Simulation summary

* AuInTe2 in I4/mcm: PET-MAD-S 1.6 (machine-learned potential) (remark: doubtful: it relaxed to a cell whose proportions differ from the given one's by over 8%) formation energy 0.07 eV/atom
* ordered Ge0.5Si0.5O2 in P-6m2: SevenNet-0+D3(BJ) (machine-learned potential) formation energy -2.18 eV/atom
* Hf3GeO8 in P-43m: SevenNet-l3i5 (machine-learned potential) formation energy -3.07 eV/atom
* SrCaHf2O6 in Fm-3m: AM05 (remark: doubtful: it includes the strain energy of another functional's geometry) formation energy -3.39 eV/atom
* CaSrSn2Se6 in P4/mmm: DFT (PBEsol) formation energy -0.63 eV/atom
* ScAl2BN4 in Pm: DFT (PBE) formation energy -1.07 eV/atom
* Pb2TiVO6 in Pmm2: DFT-LDA formation energy -2.40 eV/atom
* Rb5CuSe3 in P-62m: revPBE+D3(BJ) (remark: doubtful: it includes the strain energy of another functional's geometry) formation energy -0.77 eV/atom
* InBeN in Cmce: WC (remark: doubtful: it includes the strain energy of another functional's geometry) formation energy -0.51 eV/atom
* YScIn2N4 in Pmmm: DFT (PBEsol) formation energy -0.87 eV/atom
* PbSiCSn in P3m1: optB86b-vdW (remark: doubtful: it includes the strain energy of another functional's geometry) formation energy 0.36 eV/atom
* ZrBrCl in P4/nmm: DFT (PBE) formation energy -0.85 eV/atom
* RuCrCN in P63mc: DFT (r2SCAN) formation energy 0.19 eV/atom
* CoRhAl2 in P4/mmm: DFT-LDA formation energy -0.88 eV/atom
* GaAlNSb in R3m: DFT (PBE) formation energy -0.07 eV/atom
* Cu6NBr3 in Fm-3m: PET-OMat-S (machine-learned potential) formation energy 0.20 eV/atom
* WCr7N8 in P3m1: RPBE (remark: doubtful: it includes the strain energy of another functional's geometry) formation energy -0.24 eV/atom
* AsPTe3 in C2/m: PET-OMAD-S+D3(BJ) (machine-learned potential) formation energy 0.04 eV/atom
* In2GaAl2As5 in R3m: DFT (PBEsol) formation energy -0.29 eV/atom
* Ga3PAsSb in Cm: DFT (PBEsol) formation energy -0.25 eV/atom
* Ge7C in Pmn21: DFT (PBEsol) formation energy 0.33 eV/atom
* Nd2Fe2Pb in P4/mbm: DFT (PBE) formation energy -0.06 eV/atom
* HfZrN in Pmn21: DFT (PBEsol) formation energy -1.41 eV/atom
* MgCd2ZnS4 in Pmmm: DFT (PBE) formation energy -0.71 eV/atom
* La2RuScO6 in P4/mmm: vdW-DF-C09 (remark: doubtful: it includes the strain energy of another functional's geometry) formation energy -3.11 eV/atom
* ordered Hf0.25Zr0.75Se2 in P-4m2: SCAN (remark: doubtful: it includes the strain energy of another functional's geometry) formation energy -1.23 eV/atom
* NbSe2 in I41/amd: MACE-MPA-0 (machine-learned potential) formation energy -0.58 eV/atom
* TiWCN in R3m: DFT (r2SCAN) formation energy -0.79 eV/atom
* HfZr3O8 in Pmm2: revPBE (remark: doubtful: it includes the strain energy of another functional's geometry) formation energy -3.26 eV/atom
* Nb2O5 in Pbam: DFT (r2SCAN) formation energy -2.86 eV/atom [measured: Nb2O5 (phase not stated): formation enthalpy -1901 kJ/mol (298 K)]
* ordered Sc0.5Al0.5N in C2/m: TPSS (remark: doubtful: it includes the strain energy of another functional's geometry) formation energy -1.54 eV/atom
* ordered Sn0.5Si0.5O2 in R-3m: DFT (PBE) formation energy -1.84 eV/atom